DFT results

At the r²SCAN molecular dynamics level, one impact of a neutral 50 eV Ar atom on reorganized amorphous Si$_{3}$N$_{4}$ network with fluorine and NH present (perpendicular impact on a slab at 0 K, lateral offsets of 0.33 Å from H lying 1.0 Å below the uppermost host atom and 0.78 Å from N lying 1.8 Å below it, depth negative above that atom) (remark: one trajectory, not a mean; a learned potential made the glass) shows a distance from the projectile to its nearest atom (at 24 fs) of 1.76 Å, a distance from the projectile to its nearest atom (at 30.1 fs) of 2.14 Å, a distance from the projectile to its nearest atom (at 44.2 fs) of 1.83 Å, a distance from the projectile to its nearest atom (at 77.4 fs) of 2.46 Å, a distance from the projectile to its nearest atom (at 198.6 fs) of 2.49 Å and a distance from the projectile to its nearest atom (at 279.6 fs) of 2.70 Å.